DFT results

crystal  space group  case  theory  result
w-aluminum nitride  -  nearest-neighbor Mg_Al–Zn_Al pair, charge 0, spin 1, about Cs symmetry, nucleus: Zn with 4 N at 1.93 to 2.13 Å, part of the defect, 2.06 Å from the atom with the most spin  HSE06  eQV_zz/h (⁶⁷Zn) -40.4 MHz; quadrupolar asymmetry parameter ηQ 0.77; net spin within the atom's Voronoi cell 0.102 electrons; spin-up minus spin-down s occupation in the atom's PAW sphere -0.027 electrons; spin-up minus spin-down p occupation in the atom's PAW sphere 0.055 electrons; atomic d spin population ρd (PAW sphere) 0.085 electrons
wurtzite zinc oxide  P63mc  Re_Zn defect, charge +2, spin 3/2, about Cs symmetry, nucleus: Zn with 4 O at 1.90 to 2.15 Å, 3.02 Å from the atom with the most spin  r2SCAN on HSE06 geometries  eQV_zz/h (⁶⁷Zn) 36.4 MHz; net spin within the atom's Voronoi cell 0.011 electrons